First-principles data

Formula; Symmetry; Case; Method; Remark; Result
Ti4Co; I4/m; Fe_Co center, 1 in every 5 substituted; DFT-r2SCAN; -; "unit-cell parameter a 7.093 Å; cell length c 3.042 Å; avg. dopant–NN distance (8 neighbors) 2.553 Å; per-atom volume change ΔV/V_0 0.063 %"
SnGe2SiO8; P2/m; V_Ge^0 center, supercell of 48 atoms; mTASK; -; "total magnetization of the cell 4 μ_B; largest local spin magnetic moment μ_spin 0.771 μ_B"
Ca3Mg4; P63/m; (0001) surface, 8.2 Å film; MACE-MPA-0 (machine-learned potential); -; E_surf 0.48 J m-2
Fe2GaSi; P4/mmm; Co_Fe center, 1 in every 16 substituted; BEEF-vdW; -; "average DOS within approximately ±0.4 eV of the Fermi level 0.779 states/eV per atom; largest local spin magnetic moment μ_spin 0.000 μ_B"
RuNi2Cu2(10-11) surface; R-3m; thickness t = 8.8 Å; DFT-HSE06; -; work function 4.57 eV
GaIn3P3As; Pm; -; DFT-PBEsol; doubtful: the gap is so narrow that the bands may be inverted; reciprocal of the direction-averaged inverse hole effective mass 0.069 m₀
NiCuSn6; R-3; -; SevenNet-0 (machine-learned potential); -; volume per atom 23.5 Å3/atom
A15 V3Sn; -; -; DFT-HSE06; -; average DOS within approximately ±0.4 eV of the Fermi level 0.871 states/eV per atom